DFT results

## amorphous Si-La-Y-Al-O (cation ratio Si:La:Y:Al = 45:32:12:11)
r2SCAN results
remark: a learned potential made the glass
formation energy: -3.341 eV atom⁻¹

## amorphous Al2O3, Pt_Al
HSE06 results
remark: this method failed its lab check; a learned potential made the glass
standard deviation of the (+1/0) trap level above EV among sites: 0.58 eV
standard deviation of the (0/-1) trap level above EV among sites: 0.41 eV
standard deviation of the (-1/-2) trap level above EV among sites: 0.62 eV
standard deviation of the (-2/-3) trap level above EV among sites: 0.36 eV
standard deviation of the (-1/-3) trap level above EV among sites: 0.42 eV

## amorphous B60N32Si8 at 2.116 g/cm³
r2SCAN+rVV10 results
remark: a learned potential made the glass
E: 177.450 GPa
mean bond distance: 1.661 Å
formation energy: -0.435 eV atom⁻¹
pressure P: -3.235 GPa

## amorphous Ti/Hf-doped Al2O3 (14 cation % Ti and 9 cation % Hf)
r2SCAN results
remark: a learned potential made the glass
static dielectric constant: 11.613